When Hf₂IrMn₃ in R3̄m, no. 166 is calculated with DFT (r2SCAN), the theoretical bandgap is 0.00 eV.
We ran DFT (r2SCAN) on the (101) surface of NaTaS5 in P21/c and found that its γ_surf is 0.18 J/m².
We ran r²SCAN+rVV10 on NaCl-type RaS and found that its cell volume per atom is 35.7 A^3/atom.
When CoGeMn₂ in Imm2, no. 44 is calculated with r²SCAN+DMFT at 600 K with a fixed double counting, paramagnetic, with an assumed rate for phonons, the ρ_DMFT(600 K) is 166 μΩ·cm and the paramagnetic-state thermoelectric power at 600 K from dynamical mean-field theory is 0.0 uV/K.
When Zn4TeS3 in P-43m is calculated with r²SCAN+rVV10, the ρ_calc is 4.71 g/cc, the energy above the convex hull of competing phases is 54 meV atom⁻¹ and the atomization energy per atom is 3.12 eV/atom.
When AlPaPt₂ in Fm3̄m, no. 225 is calculated with DFT (r2SCAN), the cell volume per atom is 18.9 A^3/atom.
When Ca5Pd6Ge6 in Im-3m is calculated with DFT (r2SCAN), the lowest principal value of ρe-ph at 300 K from r2SCAN with any correction for spin-orbit interaction is 19.11 μΩ·cm.
When PdTe₅ in P2/m, no. 10 is calculated with r²SCAN+rVV10, the modulus of rigidity is 21 GPa and the elastic modulus (E) is 53 GPa.
When Nb₄Sb₂Si in I4/mcm, no. 140 is calculated with r²SCAN+rVV10, the formation enthalpy is -0.54 eV/atom.
We ran DFT (r2SCAN) on N₃Ti₄Zn(021) surface in Cmcm, no. 63 and found that its γ_surf is 1.97 J/m².
When CaMn2F10 in C2 is calculated with hybrid DFT (HSE06), the birefringence at 193 nm from the HSE06 band structure is 0.968 and the refractive index n at 193 nm from the HSE06 band structure is 2.04.
Experiment gives CuGaTe2 (I-42d) a density of 5.99 g/cm³ (chalcopyrite) and a cohesive energy of 3.239 eV per atom (heat of atomization). We ran DFT (r2SCAN) on chalcopyrite CuGaTe2 in I-42d and found that its ρ_calc is 5.91 g/cc, its energy above the convex hull of competing phases is -36 meV atom⁻¹ and its atomization energy per atom is 3.16 eV/atom.
We ran linear response in r²SCAN on D022 Ni₃Ta and found that its λep is 0.16.
When Ba4O3 in R-3m is calculated with r²SCAN+rVV10, the ρ_calc is 5.50 g/cc, the energy above the convex hull of competing phases is 44 meV atom⁻¹, the atomization energy per atom is 4.88 eV/atom and the electronic density of states at the Fermi level N(EF) is 0.40 per eV per atom.
When Ti5NbC3 in C2/m is calculated with DFT (r2SCAN), the modulus of rigidity is 119 GPa and the elastic modulus (E) is 299 GPa.
When BaCaMgP₂ in P3m1, no. 156 is calculated with hybrid DFT (HSE06), the theoretical direct gap Eg^dir is 2.31 eV, the theoretical band-gap energy (incl. SOC) is 2.09 eV, the ρ_calc is 3.13 g/cc and the energy above the convex hull of competing phases is 58 meV atom⁻¹.
When As₄CdMgSi₂ in I4̄, no. 82 is calculated with Boltzmann equation in the hybrid HSE06, the relative weight of the Wigner coherence term in κ_lat at 300 K (BTE with the HSE06 hybrid functional) is 0.68 %, the κL,max/κL,min at 300 K (HSE06, BTE) is 1.13, the κL along the lowest-κ direction at 300 K (HSE06, BTE) is 9.70 W/mK, the mean frequency-normalised phonon linewidth at 300 K from HSE06 Boltzmann transport is 0.72 % and the κl,avg (HSE06, T = 300 K) is 10.5 W/mK.
We ran r²SCAN+U on Ag2V2O7 in C2/c and found that its cell volume per atom is 15.5 A^3/atom.
We ran DFT (r2SCAN) on F₇SrTa in P2₁/m, no. 11 and found that its B0 is 59 GPa.
When GaNbNi₂ in P6₃/mmc, no. 194 is calculated with DFT (r2SCAN), the cell volume per atom is 13.4 A^3/atom.
When O₁₃Se₄Ta₂(011) surface in Pc, no. 7 is calculated with r²SCAN+rVV10, the γ_surf is 0.75 J/m².
When PRuSe (P21/c) is measured, the density is 7.14 g/cm³ (arsenopyrite type, 298 K, X-ray density). When PRuSe in P2₁/c, no. 14 is calculated with DFT (r2SCAN), the ρ_calc is 7.12 g/cc, the energy above the convex hull of competing phases is 157 meV atom⁻¹ and the atomization energy per atom is 4.61 eV/atom.
In the lab, GeSe2 (phase not stated) shows a formation enthalpy of -93.2 kJ/mol (single crystal, 298.15 K, mean of two discrepant calorimetric methods, uncertainty 12 kJ/mol, fluorine combustion). We ran DFT (r2SCAN) on GeSe2 in Fdd2 and found that its formation enthalpy is -0.31 eV/atom.
We ran DFT (r2SCAN) on Ba₂O₃₂Ta₁₅ in R3̄, no. 148 and found that its magnetization M is 0.00 Bohr magnetons per atom.
We ran DFT (r2SCAN) on GaIn₃N₄ in Cm, no. 8 and found that its B0 is 150 GPa.
We ran r²SCAN+rVV10 on CuHg2BS4 in I-4 and found that its ρ_calc is 6.61 g/cc, its energy above the convex hull of competing phases is 33 meV atom⁻¹ and its atomization energy per atom is 3.35 eV/atom.
When ZrMo2O8 in P-31c is calculated with r²SCAN+rVV10, the modulus of rigidity is 18 GPa and the elastic modulus (E) is 46 GPa.
We ran strained cells' levels (r²SCAN, without spin-orbit coupling) on BaSn3S4 in Pm and found that its hole deformation potential Ξh is 2.6 eV.
When Ge₂InSm₂ in P4/mbm, no. 127 is calculated with r²SCAN+rVV10, the ρ_calc is 7.94 g/cc, the energy above the convex hull of competing phases is -18 meV atom⁻¹ and the electronic density of states at the Fermi level N(EF) is 0.41 per eV per atom.
We ran r²SCAN+rVV10 on Hg₂STe in R3m, no. 160 (remark: only rough, in a semimetal) and found that its median-to-maximum ratio of the plasma frequencies along the three principal axes is 1.
When ZnAl2GeN4 in I-42m is calculated with DD-r²SCANH with spin-orbit coupling, the lowest direct band-to-band transition energy minus band gap in DD-r2SCANH is 0.00 eV.
When Hf₂N₃Sc₂ in C2/m, no. 12 is calculated with DFT (r2SCAN), the B0 is 190 GPa.